First-principles data

O vacancy with added NH near the interface of Al2O3 on cation-terminated In0.5Ga0.5As(001), 0.1 Å below interface 1 on the In0.5Ga0.5As side, top Al2O3/cation-terminated In0.5Ga0.5As(001) interface
functional: HISS
remark: one site in one model; includes a wider rearrangement of the stack; not checked against measurements
binding energy (positive if bound) relative to a free NH radical (charge 0 before and after): 4.23 eV
binding energy (positive if bound) relative to a free NH radical (Fermi level at the VBM of In0.5Ga0.5As): 4.23 eV
binding energy (positive if bound) relative to a free NH radical (Fermi level at mid-gap of In0.5Ga0.5As): 4.23 eV
binding energy (positive if bound) relative to a free NH radical (Fermi level at the CBM of In0.5Ga0.5As): 4.23 eV

regular Ge-Ge bond with added NH near the interface of nitrided GeO2 on Ge(001), depth in Ge = 1.1 Å, relative to interface 2
functional: HSE06
remark: one site in one model; a lower structure may be missing; its rebonding leaves an atom further out short of a bond; not checked against measurements
binding energy (positive if bound) relative to a free NH radical (charge +2 before and after): 3.76 eV